{"formula": "orthorhombic MoCo5PtAl", "sg": "#38", "case": "neutral V_{Co} (site 3 of 3), 32-atom cell, from the pure elements", "xc": "DFT (PBEsol)", "energy of formation [eV]": 1.6}
{"formula": "orthorhombic InAl2As3", "sg": "#31", "xc": "PET-OMat-S (machine-learned potential)", "θ_D^el [K]": 316.8}
{"formula": "MgHgTe2", "sg": "P3m1", "xc": "PET-MAD-S 1.6 (machine-learned potential)", "elastic tensor component C44 [GPa]": 11.66, "VRH Poisson's ratio": 0.335, "isotropic aggregate V_P [km s⁻¹]": 3.122, "shear sound speed (polycrystalline) [km s⁻¹]": 1.555, "θ_D^el [K]": 159.3}
{"formula": "rhombohedral Ca2Pd3Bi", "sg": "#166", "case": "neutral H_{i}, 24-atom cell, from the pure elements", "xc": "mBEEF", "remark": "doubtful: it includes the strain energy of another functional's geometry", "energy of formation [eV]": 0.0}
{"formula": "rhombohedral IrNi3Si4", "sg": "#146", "case": "Co_{Ni}, 1 in 12", "xc": "DFT (r2SCAN)", "ΔE_sub [eV]": -0.3}
{"formula": "rhombohedral Ba2Pt6GeAs", "sg": "#166", "xc": "HISS", "theoretical VBM–CBM gap [eV]": 0.0}
{"formula": "tetragonal MgHf3Pd12", "sg": "#123", "case": "neutral Mg_{Hf} (site 2 of 2), 32-atom cell", "xc": "OFR2", "DOS near E_F (about ±0.4 eV) [states/eV per atom]": 0.548}
{"formula": "LaBiO4", "sg": "P21/c", "xc": "DFT (r2SCAN)", "a-axis lattice constant [angstrom]": 7.946, "b-axis lattice constant [angstrom]": 5.706, "c [angstrom]": 8.002, "β (conventional cell) [degrees]": 99.06}
{"formula": "monoclinic SrYZn2Ga2", "sg": "#12", "case": "La_{Sr}, 1 in 4", "xc": "r2SCAN+SOC", "ΔE_sub [eV]": -0.3}
{"formula": "trigonal HgGeSe", "sg": "#156", "case": "(11-20) surface plane, 5.9 Å film", "xc": "hybrid DFT (HSE06)", "theoretical VBM–CBM gap [eV]": 0.9}
{"formula": "orthorhombic Ni3Ge2", "sg": "#51", "xc": "MACE-MPA-0 (machine-learned potential)", "ΔH_f [eV per atom]": -0.3}
{"formula": "AuBe5-type GdCu5", "xc": "r2SCAN-L", "DOS near E_F (about ±0.4 eV) [states/eV per atom]": 0.484, "spin polarization near E_F [%]": -8.47, "largest single-site spin moment (m_max) [Bohr magnetons]": 6.787}
{"formula": "cubic MgZrPd2", "sg": "#225", "case": "(1 1 0) surface plane, 4.6 Å film", "xc": "DFT (PBEsol)", "DOS near E_F (about ±0.2 eV) [states/eV per atom]": 0.905}
{"formula": "orthorhombic Cs2HgClBr3", "sg": "#71", "xc": "DFT (r2SCAN)", "ΔH_f [eV per atom]": -1.6}
{"formula": "tetragonal BaPbCu4O4", "sg": "#119", "xc": "DFT (r2SCAN)", "remark": "doubtful", "harmonic mean of the directional hole effective masses [m₀]": 2.531}
{"formula": "Zr2TiS3Se3", "case": "Sn_{Zr} (next to 3 S and 3 Se) in a sheet, 1 in 6", "xc": "DFT (r2SCAN)", "a-axis lattice constant [angstrom]": 3.684, "b-axis lattice constant [angstrom]": 19.09, "thickness between the outermost atoms [angstrom]": 3.277, "⟨d_NN⟩ (dopant site, 6-fold coordination) [angstrom]": 2.638, "relative variation of the area per atom [%]": 0.366}